First-principles data

GGA-PBEsol predicts that the (10-11) surface plane of Li6TeO6 [R-3] (d_slab = 5.0 Å) has a theoretical band gap of 2.68 eV.